Calculated properties

With optPBE-vdW, we obtain for Co11NiZn4C2 (I4mm) (remark: doubtful: it includes the strain energy of another functional's geometry) an energy of mixing ΔE_mix (reference states: Ni6Zn2C and Co6Zn2C, both in space group P4/mmm) of 2.739 meV per atom.